First-principles data

Within rev-vdW-DF2, solid-phase In2I6 (molecular crystal, space group P21/c, Z = 2 in the primitive cell, hypothetical structure based on the Ga analogue) (remark: the real compound may be bridged, and far less volatile) is found to have an average indium–iodine bond length of 2.792 angstrom and a shortest intermolecular iodine–iodine contact distance of 3.98 angstrom.